neutral La atom interacting with a neutral Pb atom in vacuum, vs. Ecm, classical scattering on the repulsive part of V(r), lowest state found / scalar-relativistic LDA (remark: not checked against measurements) / momentum-transfer cross section (at 100 eV): 6.36 Å² / momentum-transfer cross section (at 300 eV): 4.07 Å² / momentum-transfer cross section (at 1000 eV): 2.35 Å² / momentum-transfer cross section (at 3000 eV): 1.32 Å²